{"compound": "HF-mediated Si–N bond scission in the SiCN model cluster SiF3-N(CH3)2 in water", "system": "3 further explicit waters, etchant at 1 mol/L, associative path", "method": "DLPNO-CCSD(T)/CBS//B3LYP-D4 plus ωB97M-V/SMD solvation", "remark": "this method missed its lab check; rough, as its top isn't a saddle; ωB97M-V's Si-N barriers are far below those from measured etch rates", "Δ‡G at 25 °C (greatest increase from the reactants or any preceding local minimum) [kJ/mol]": 63.4, "log₁₀(k_TST/s⁻¹) per bond (25 °C, [etchant] = 1 M)": 1.7}
{"compound": "wet-etch step in which HF and H3O⁺ cleave the Si-O bond of Si(C6H5)(OH)2-OSiH3, a cluster representing a low-κ film or a silane monolayer, in aqueous solution", "system": "3 further explicit waters, etchant at 1 mol/L, its parts already together, an alternative to the lowest path found, associative path", "method": "ωB97M-V/SMD//B3LYP-D4", "remark": "this method missed its lab check", "Δ‡G at 25 °C (greatest increase from the reactants or any preceding local minimum) [kJ/mol]": 62.5}
{"compound": "the aqueous cleavage of the Zr-O bond of Zr(OH)3-OZr(OH)3 (a cluster model of ZrO2) by acetic acid", "system": "3 further explicit waters, etchant at 1 mol/L, an alternative to the lowest path found, a path on which the metal first binds the new group", "method": "PBE0-D3(BJ)/SMD//B3LYP-D4", "remark": "this method missed its lab check; the metal has fewer neighbors than in many solids, so may react far more easily than its film; the metal may hold too few waters; ωB97M-V's barriers on metals are below measured ones; forms with a further bridge, which can be much lower, were left out", "Δ‡G at 25 °C (greatest increase from the reactants or any preceding local minimum) [kJ/mol]": 42.5}
{"compound": "the aqueous cleavage of the Si-H bond of SiF3-H by HF with H3O⁺", "system": "3 further explicit waters, etchant at 1 mol/L, its parts already together, an alternative to the lowest path found, associative path", "method": "PBE0-D3(BJ)/SMD//B3LYP-D4", "remark": "this method missed its lab check", "Δ‡G at 25 °C (greatest increase from the reactants or any preceding local minimum) [kJ/mol]": 74.9}
{"compound": "HF-mediated Y–O bond scission in the Y2O3 model cluster YCl2(H2O)-OY(OH)2(H2O) in water", "system": "3 further explicit waters, etchant at 1 mol/L, a path on which the metal first binds the new group", "method": "LC-ωPBE-D3(BJ)/SMD//B3LYP-D4", "remark": "this method missed its lab check; another path, with a much lower barrier, may be taken instead; the metal has fewer neighbors than in many solids, so may react far more easily than its film; the metal may hold too few waters; ωB97M-V's barriers on metals are below measured ones; forms with a further bridge, which can be much lower, were left out", "Δ‡G at 25 °C (greatest increase from the reactants or any preceding local minimum) [kJ/mol]": 49.8, "log₁₀(k_TST/s⁻¹) per bond (25 °C, [etchant] = 1 M)": 4.1}
{"compound": "the aqueous cleavage of the Si-N bond of Si(NH2)F2-N(SiH3)2 (a cluster model of silicon nitride) by F⁻ with NH4⁺", "system": "3 further explicit waters, etchant at 1 mol/L, its parts already together, associative path", "method": "LC-ωPBE-D3(BJ)/SMD//B3LYP-D4", "remark": "this method missed its lab check; probably overstates the barrier, as another protonated group would leave first; counts from a minimum that may not be reached; ωB97M-V's Si-N barriers are far below those from measured etch rates", "Δ‡G at 25 °C (greatest increase from the reactants or any preceding local minimum, counting those off the path) [kJ/mol]": 48.7, "log10 of the Eyring rate constant per bond (s⁻¹) at 25 °C and 1 M preassociated etchant": 4.3}
{"compound": "Si–Br bond-breaking reaction of Si(SiH3)3–Br, a cluster model for Si following halogen-based etching, with HF2⁻(aq)", "system": "no further explicit waters, etchant at 1 mol/L, associative path", "method": "ωB97M-V/SMD//B3LYP-D4", "remark": "this method missed its lab check; rough, as its top isn't a saddle; with so few waters the barrier may be far off", "Δ‡G at 25 °C (greatest increase from the reactants or any preceding local minimum) [kJ/mol]": 20.9, "log₁₀(k_TST/s⁻¹) per bond (25 °C, [etchant] = 1 M)": 9.1, "log10 of the dilute-limit bimolecular TST rate constant per bond in M⁻¹ s⁻¹ at 25 °C": 9.1}
{"compound": "the aqueous cleavage of the Si-Cl bond of Si(SiH3)3-Cl (a cluster model of silicon after a halogen's etch) by F⁻", "system": "2 further explicit waters, etchant at 1 mol/L, associative path", "method": "PBE0-D3(BJ)/SMD//B3LYP-D4", "remark": "this method missed its lab check; rough, as its top isn't a saddle", "Δ‡G at 25 °C (greatest increase from the reactants or any preceding local minimum) [kJ/mol]": 31.2, "log₁₀(k_TST/s⁻¹) per bond (25 °C, [etchant] = 1 M)": 7.3}